methylated amorphous SiO2 (a model of SiOCH), with 2.8 Si-CH3 and 1.4 OH per nm², carrying the product of O-H* + Ru(C6H6)(chd) → O-Ru(C6H6)(chd·H)*, reaction Ru(C6H6)(chd·H)* + H2 → RuH(C6H6)* + chd·H2, 1.45 nm² cell, gas at 10 Pa
functional: transition-state theory on rev-vdW-DF2//r2SCAN+rVV10
remark: not checked against measurements; a lower path may exist; an unconfirmed saddle; one patch of a glass that a learned potential made; the saddle may be that of another motion; the slab may have a lower form; with estimated vibrations
log10(net TOF / s⁻¹) at 150 °C, without competing reactions: -12.0
log10(net TOF / s⁻¹) at 250 °C, without competing reactions: -8.9
log10(net TOF / s⁻¹) at 350 °C, without competing reactions: -6.8
log10(net TOF / s⁻¹) at 450 °C, without competing reactions: -5.2

Al-doped polar orthorhombic ZrO₂ (Pca2₁) with Al on 6.25% of cation sites and charge-compensating vacancies on 1.56% of O sites, (001)-oriented film at 0% biaxial strain, single Zr₃₀Al₂O₆₃ special quasirandom structure
functional: r2SCAN+rVV10
remark: not checked against measurements
average low-frequency dielectric constant at constant strain: 29.1
through-thickness static dielectric constant at fixed strain: 38.1
ε∞ (mean): 4.94
low-frequency dielectric constant along [100], the long axis, at constant strain: 20.9
clamped static relative permittivity along b: 28.3
static dielectric constant along the polar c axis at fixed strain: 38.1

an isolated pair of neutral Be and Ir atoms, lowest electronic state found, relative to the separate atoms
functional: scalar-relativistic r2SCAN
remark: not checked against measurements
potential energy of interaction with the atoms 0.15 Å apart: 8967.0 eV
potential energy of interaction with the atoms 0.2 Å apart: 4942.1 eV
potential energy of interaction with the atoms 0.25 Å apart: 3016.8 eV
potential energy of interaction with the atoms 0.3 Å apart: 1976.8 eV
potential energy of interaction with the atoms 0.35 Å apart: 1347.0 eV
potential energy of interaction with the atoms 0.4 Å apart: 939.9 eV

vanadium–gallium neutral-atom pair in isolation, energies in the center-of-mass system, collision at zero impact parameter, lowest state found
functional: scalar-relativistic PBE0
remark: not checked against measurements
r_min(E = 1000 eV): 0.527 angstrom
r_min(E = 3000 eV): 0.3695 angstrom